{"compound": "antiperovskite Sr₃SbN", "method": "HSE06 + SOC", "undoped Seebeck coefficient with scattering by density of states (600 K) [μV/K]": -62, "undoped Seebeck coefficient with scattering by density of states (900 K) [μV/K]": -102}
{"compound": "Be2SnSiAs4", "space_group": "I-4", "method": "HSE06 + SOC", "undoped Seebeck coefficient with scattering by density of states (600 K) [μV/K]": -100, "undoped Seebeck coefficient with scattering by density of states (900 K) [μV/K]": -107}
{"compound": "CdP4", "space_group": "P21/c", "method": "HSE06 + SOC", "undoped Seebeck coefficient with scattering by density of states (600 K) [μV/K]": 694, "undoped Seebeck coefficient with scattering by density of states (900 K) [μV/K]": 429}
{"compound": "Pd3Bi2S2", "space_group": "C2/m", "method": "r2SCAN + SOC", "remark": "The undoped crystal's own electrons and holes change the coefficient by 10 μV/K or more up to 10²¹ per cm³ at 300 K, up to 10²¹ at 600 K and up to 10²¹ at 900 K, and the second set's often at heavier doping and lower temperature too. Those values, of which some even have their sign reversed, hang on the overlap, and on giving electrons and holes the same relaxation time. r2SCAN can close a real gap. HSE06 gives these bands no gap", "undoped Seebeck coefficient with scattering by density of states (300 K) [μV/K]": -6, "undoped Seebeck coefficient with scattering by density of states (600 K) [μV/K]": -7, "undoped Seebeck coefficient with scattering by density of states (900 K) [μV/K]": -6}